Simulation summary

trigonal CPtSiSn (P3m1, #156) (biaxially strained by -0.75% in the (0001) plane) was studied in optB88-vdW, where its computed energy gap equals 0.00 eV. Within HSE06, trigonal CaH2O2 (P-3m1, #164) (biaxially strained by +1.5% in the (0001) plane) is found to have a computed energy gap of 5.81 eV. monoclinic HgSe6Zn5 (Pm, #6) (+2% biaxial strain parallel to (001), zero out-of-plane strain) was studied in LDA, where its computed energy gap equals 0.48 eV. Within HSE06@PBE, Cd3SeTe2 (P3m1) (P3m1 order with 17% unlike pairs) is found to have a computed energy gap of 1.05 eV.